Calculated properties

Crystal, Case, Functional, Remark, Result
monoclinic zirconia, "carbon-on-oxygen substitution next to a nitrogen-on-oxygen substitution, charge state +2, 3-fold coordinated O site, C1 symmetry", RPBE at r2SCAN's lattice, -, carbon–nitrogen bond distance in the defect center 1.240 angstrom
Mo(110) with half a monolayer of O adsorbed at three-fold hollows in a (2×1) pattern, "C atom (in C8H21N2Si; bonded to N and 3 C; one of 2 alike) of reacted SiH2(NHtBu)2 (split into C8H21N2Si (on O) and H (on Mo)), adsorbate coverage of 0.55 per nm²", r2SCAN+rVV10, other products may be lower, C-N bond distance 1.48 angstrom; d_C-C 1.53 angstrom; vertical distance above the highest heavy atom of the adsorbate-free surface 3.3 angstrom
bare monoclinic HfO2(-111), "C atom (bonded to N and 3 C; one of 2 alike) of intact adsorbed SiH2(NHtBu)2, coverage 0.76 per nm²", r2SCAN+rVV10, "at best metastable, as a reacted form is lower", C-N bond distance 1.50 angstrom; shortest C–C bond length 1.52 angstrom; max. C-C bond distance 1.53 angstrom; vertical distance above the highest heavy atom of the adsorbate-free surface 2.4 angstrom